Within ωB97X-D3(BJ), gaseous GaH3(NHMe2)⁻ (doublet, in loosely held pieces, anion of: (dimethylamine)trihydridogallium) (remark: the ion is at best metastable) is found to have a shortest Ga-H distance of 1.621 Å and a Ga-N distance of 3.753 Å.
gaseous GaH3(CO)⁺ (doublet, cation of: carbonyltrihydridogallium) was studied in ωB97X-D3(BJ), where its shortest Ga-H distance (center to ligand) equals 1.520 Å, its longest Ga-H distance (center to ligand) equals 1.645 Å, its Ga-C distance equals 2.217 Å, its smallest C-Ga-H angle equals 98 degrees, its largest C-Ga-H angle equals 107 degrees and its smallest H-Ga-H angle equals 62 degrees.